Computed values

[DFT-PBEsol] rhombohedral Cd3In in R-3m (remark: doubtful: it relaxed to a cell whose proportions differ from the given one's by over 8%): lowest optical phonon at the zone centre (negative if imaginary) = 27.46 cm⁻¹
[PET-OMat-S (machine-learned potential)] orthorhombic Fe3Co in Immm: lowest optical phonon at the zone centre (negative if imaginary) = 165.7 cm⁻¹
[DFT-PBE] tetragonal WGeSi in I4mm: lowest optical phonon at the zone centre (negative if imaginary) = 178.2 cm⁻¹
[PET-MAD-S 1.6 (machine-learned potential)] rhombohedral Cs2HF in R-3m: lowest optical phonon at the zone centre (negative if imaginary) = 45.63 cm⁻¹
[MACE-MPA-0 (machine-learned potential)] La4S5O in Cm: lowest optical phonon at the zone centre (negative if imaginary) = 56.71 cm⁻¹
[DFT-PBEsol] monoclinic LiAgCo2O4 in C2/m (remark: doubtful): lowest optical phonon at the zone centre (negative if imaginary) = -104.6 cm⁻¹
[DFT-PBEsol] trigonal HfZr2CN2 in P-3m1: lowest optical phonon at the zone centre (negative if imaginary) = 116.0 cm⁻¹
[PET-OMat-S+D3(BJ) (machine-learned potential)] monoclinic YSc4N5 in C2/m: lowest optical phonon at the zone centre (negative if imaginary) = 181.6 cm⁻¹
[PET-MAD-S 1.6 (machine-learned potential)] trigonal MgCd2SeTe2 in P3m1: lowest optical phonon at the zone centre (negative if imaginary) = 27.37 cm⁻¹
[DFT-PBE] monoclinic ordered GaAs0.8Sb0.2 in Cm: lowest optical phonon at the zone centre (negative if imaginary) = 54.09 cm⁻¹
[DFT-PBEsol] tetragonal TiCrN2 in P4/mmm: lowest optical phonon at the zone centre (negative if imaginary) = 147.2 cm⁻¹
[PBE+D3(BJ)] monoclinic Hf2ZrS6 in C2/m: lowest optical phonon at the zone centre (negative if imaginary) = 56.28 cm⁻¹
[PET-OMat-S (machine-learned potential)] rhombohedral ordered GaTe0.5Se0.5 in R-3m: lowest optical phonon at the zone centre (negative if imaginary) = 38.14 cm⁻¹
[PET-OMat-S (machine-learned potential)] tetragonal RuNiSi2 in P4/mmm: lowest optical phonon at the zone centre (negative if imaginary) = 108.3 cm⁻¹
[SevenNet-0 (machine-learned potential)] orthorhombic ordered WGe0.5Si1.5 in Cmmm: lowest optical phonon at the zone centre (negative if imaginary) = 56.81 cm⁻¹
[DFT (LDA)] Ni2AsI in P-6m2: lowest optical phonon at the zone centre (negative if imaginary) = 91.32 cm⁻¹
[PBE+D3(BJ)] rhombohedral Sb2STe2 in R3m: lowest optical phonon at the zone centre (negative if imaginary) = 51.94 cm⁻¹
[DFT-PBE] rhombohedral Ti4CrFe2Ni in R3m: lowest optical phonon at the zone centre (negative if imaginary) = 158.3 cm⁻¹
[MACE-MPA-0+D3(BJ) (machine-learned potential)] GeCr2SiTe6 in R3: lowest optical phonon at the zone centre (negative if imaginary) = 64.63 cm⁻¹
[SevenNet-0 (machine-learned potential)] Ta2NbC3 in I4/mmm: lowest optical phonon at the zone centre (negative if imaginary) = 69.27 cm⁻¹
[PET-OMat-S (machine-learned potential)] Ru2GeSi in P21: lowest optical phonon at the zone centre (negative if imaginary) = 122.2 cm⁻¹
[SevenNet-0 (machine-learned potential)] Al4SiO8 in C2/m: lowest optical phonon at the zone centre (negative if imaginary) = 165.5 cm⁻¹
[DFT (LDA)] rhombohedral HgZnSSe in R3m: lowest optical phonon at the zone centre (negative if imaginary) = 31.33 cm⁻¹
[SevenNet-0+D3(BJ) (machine-learned potential)] monoclinic In3GaTeSe3 in Cm: lowest optical phonon at the zone centre (negative if imaginary) = 23.41 cm⁻¹
[DFT-PBE] tetragonal ordered GaAs0.2Sb0.8 in I-4m2: lowest optical phonon at the zone centre (negative if imaginary) = 45.06 cm⁻¹
[DFT-PBEsol] trigonal TiCrSb2 in P-3m1: lowest optical phonon at the zone centre (negative if imaginary) = 146.4 cm⁻¹
[PET-OMat-S (machine-learned potential)] tetragonal CoCuAl2 in P4/mmm: lowest optical phonon at the zone centre (negative if imaginary) = 148.7 cm⁻¹
[DFT-PBEsol] SnGeSi4 in Imm2: lowest optical phonon at the zone centre (negative if imaginary) = 66.83 cm⁻¹
[DFT-PBE] rhombohedral Ga3Al2P4As in R3m: lowest optical phonon at the zone centre (negative if imaginary) = 50.12 cm⁻¹
[r2SCAN+D3(BJ)] NaCuCl2 in P3m1: lowest optical phonon at the zone centre (negative if imaginary) = 24.01 cm⁻¹
[PET-OMAD-S (machine-learned potential)] orthorhombic Ta2WMo2 in Fmmm: lowest optical phonon at the zone centre (negative if imaginary) = 65.39 cm⁻¹
[DFT-PBE] rhombohedral In2Ga2AlAs5 in R3m: lowest optical phonon at the zone centre (negative if imaginary) = 34.93 cm⁻¹